Simulation summary

When Zn4AuIr2 (Cmmm) is calculated with r2SCAN meta-GGA, the plasma frequency is 5.05 eV, the rms Fermi velocity is 7.73 ×10⁵ m/s, the resistivity times mean free path is 15.4 ×10⁻¹⁶ Ω m², the lowest plasma frequency is 3.24 eV, the highest plasma frequency is 6.30 eV and the resistivity times mean free path along best axis is 10.9 ×10⁻¹⁶ Ω m².